| Compound | Space group | System | Theory | Work function Φ [eV] | observed |
|---|---|---|---|---|---|
| TiTaSi4 | Pmma | (100) surface, 7.1 Å film | DFT (LDA) | 4.65 | - |
| rock-salt ZrC | Fm-3m | (001) surface, 9.3 Å film | DFT-PBE | 3.94 | ZrC (Fm-3m): work function = 3.8 eV |